crystal; system; method; remark; result
CH3C(CH3)O* + O* → CH3C(CH2)O* + OH* step on the (111) surface of Cu; -; r2SCAN+rVV10//rev-vdW-DF2; not checked against measurements; reaction energy with each species adsorbed separately -0.54 eV
ligand detachment step from IrO(chd)* to chd* + IrO* at the Ir(211) surface; chd: 1,3-cyclohexadiene; RPBE//rev-vdW-DF2; this method puts whole depositions too far uphill; reaction energy with each species adsorbed separately -1.53 eV
the reaction Ta(CH3O)3(NH)* → Ta(CH3O)3* + NH* on N-terminated ε-TaN(10-11); -; RPBE//rev-vdW-DF2; this method puts whole depositions too far uphill; reaction energy with each species adsorbed separately -0.20 eV
a-MoO3 with 4.1 OH/nm² (Mo native oxide model); reaction SiMe2(NMe2)2 → SiMe2(NMe2)* + NMe2* (SiMe2(NMe2)2 = bis(dimethylamino)dimethylsilane), in-plane cell area 1.46 nm²; optB88-vdW//r2SCAN+rVV10; "not checked against measurements; one patch of a glass that a learned potential made"; ΔE_rxn (separated reactants → adsorbed products) -1.71 eV